Simulation summary

- Ru(0001)-(2×2) with 0.25 ML of O in hcp sites, C atom (bonded to 3 F, and to Ru of the surface) of intact adsorbed CF3, adsorption density 0.99 nm⁻²: r2SCAN+rVV10 C–F bond length 1.37 Å, r(C_ads–Ru_surf) 2.12 Å, perpendicular height above the outermost heavy atom of the adsorbate-free substrate 0.9 Å